Formula & Symmetry & Case & Theory & Remark & Result \\
\hline
amorphous ternary oxide containing gallium and zinc in a mole ratio of 1 to 2 & - & Zn atom (bonded to 3 O and 1 H; to 4 O without the defect; 1.84 Å from the defect) at an O vacancy holding one H (charge +1; as H on metal; the missing O was bonded to 1 Ga and 3 Zn; nearest metals Ga at 1.8 Å, Zn at 2.3 Å, Zn at 2.4 Å, Zn at 2.5 Å and Zn at 3.6 Å) & r²SCAN & such values missed their lab check; a learned potential made the glass; the sign means little, as η is near 1 & nuclear quadrupole coupling constant C_Q of ⁶⁷Zn -26.0 MHz; electric-field-gradient (EFG) asymmetry η 0.99 \\
the reaction SiH3CH3* → CH3* + SiH3* on Si-terminated PtSi(011) (axes b < a < c) precovered with 5.1 F per nm² & - & 1.58 nm² cell & harmonic transition-state theory on r2SCAN+rVV10//rev-vdW-DF2 & the same calculation in rev-vdW-DF2 missed its lab check on clean surfaces' barriers; the surface itself rearranges; the layer rearranges into a higher form than its reference, and a lower one may exist & common logarithm of the rate constant of the back reaction in s⁻¹ per site, at 300 °C and unit coverages -6.6 \\
wurtzite-type Al0.67Sc0.33N(0001) capacitor with Ti-terminated TiN(111) electrodes at zero bias & - & 8 cation planes thick, ordered alloy with zigzag chains of the rarer cation, rock-salt TiN strained to fit the film, single domain, with In in place of all the outermost cations at its top interface, at the bottom electrode & PBEsol on r2SCAN+rVV10 geometries & the same calculation in r2SCAN+rVV10 missed its lab check; the electrode is strained by up to 5.6%; an interface reacted; includes any change in the interface's bonding & electron barrier change ΔΦ_n upon polarization switching (away from the electrode minus toward it) -1.02 eV \\
a 3-atom Pt cluster on θ-TaN(0001), with a full layer of NH in the places of the next N & - & lowest flat-lying form & PBEsol & an idealized termination & shortest Pt-Pt distance in the cluster 2.35 Å; nearest-neighbour distance to surface H 2.08 Å; total Bader charge of the cluster -0.68 e; Hirshfeld net spin population N↑ − N↓ of the cluster 2.4 Bohr magnetons; cluster/support interaction energy with the isolated cluster kept at its adsorbed geometry (positive for attraction) 2.10 eV \\
HfSiO4 (hafnium orthosilicate) & I41/amd, #141 & Si-on-Hf antisite defect paired with H in an interstitial position, charge 0, spin 1/2, about C1 symmetry, nucleus: O with 1 Si at 1.61 Å and 1 Hf at 2.05 Å, 2.47 Å from the atom with the most spin & r2SCAN on HSE06 geometries & this charge is never the stable one; in a test radical the isotropic part was over 25% off the all-electron value & Fermi contact hyperfine coupling a_iso of ¹⁷O -29.5 MHz; A_dip(¹⁷O) (A∥ = A_iso + 2A_dip) -6.20 MHz \\
rock-salt CaO with 1 Ba for Ca in 16 formula units & - & stress-free, space group Im-3m, pseudocubic axes a ≤ b ≤ c & PBEsol on r2SCAN+rVV10 geometries & not checked against measurements & average Born effective charge of Ca along the a axis 2.36 e; mean Ca BEC along b 2.36 e; site-averaged BEC of Ca along c 2.36 e; average Born effective charge of Ba along the a axis 2.79 e; mean Ba BEC along b 2.79 e; site-averaged BEC of Ba along c 2.79 e \\
α-quartz silicon dioxide & P3221, #154 & S substituting for O paired with the O vacancy, charge +1, spin 1/2, about C1 symmetry, nucleus: O with 2 Si at 1.61 to 1.62 Å, 3.19 Å from the atom with the most spin & r2SCAN on HSE06 geometries & this charge is never the stable one & ¹⁷O quadrupolar coupling constant C_Q -5.21 MHz; local spin population from Voronoi analysis 0.026 electrons \\
Si(100)-(2×1), with one Cl on each dimer atom & - & one impact of a neutral 25 eV Xe atom, incident along the normal, on a line that passes 1.91 Å from Si 1.2 Å below the top and 0.14 Å from Si 2.5 Å below the top, slab at 0 K, depths below the host's highest atom, negative above it & r2SCAN molecular dynamics & one trajectory, not a mean & projectile kinetic energy E_k at time 67.8 fs 20.91 eV; projectile kinetic energy E_k at time 79.7 fs 19.34 eV; projectile kinetic energy E_k at time 95.3 fs 12.72 eV; projectile kinetic energy E_k at time 134.3 fs 4.03 eV; projectile kinetic energy E_k at time 282.7 fs 0.06 eV; projectile kinetic energy E_k at time 408.7 fs 0.12 eV \\